Computed values

crystal & symmetry & system & functional & remark & result \\
\hline
AlNi & Pm3̄m, No. 221 & off-center substitutional F at the Al site & RPBE & not checked against measurements & formation energy above that of the most favorable F site, at the Ni-rich extreme where the formation energy of a native defect falls to zero 0.67 eV; formation energy above that of the most favorable F site, at the Al-rich extreme where the formation energy of a native defect falls to zero 2.48 eV; relative formation energy of F (most stable site = 0) at chemical potentials midway between the two limits 1.57 eV \\
transition state in the aqueous oxidation of the Si-Ge bond of SiH2(GeH3)-GeH3 (a cluster model of SiGe) by H2O2 with H3O⁺ & - & 3 further explicit waters, etchant at 1 mol/L, its parts already together, one-step oxidation; at this point: Si-O forms, Ge-O forms, Si-Ge breaks, O-O breaks and 2 H transfers & ωB97M-V/SMD//B3LYP-D4 & - & Si-Ge WBO (bond to leaving group) 0.82; central Si atomic charge (IAO) 0.56 e; IAO charge q(Ge) of the leaving atom 0.19 e; Si-O Wiberg bond order (forming bond) 0.37 \\